Computed values

Crystal	Space group	Functional	Remark	Mixing enthalpy with respect to R3m MgZn₃S₂Te₂ and R3m HgZn₃S₂Te₂ [meV/atom]
ordered Mg₀.₁₂₅Hg₀.₁₂₅Zn₀.₇₅S₀.₅Te₀.₅	#6	r2SCAN0	doubtful: it includes the strain energy of another functional's geometry	-1.850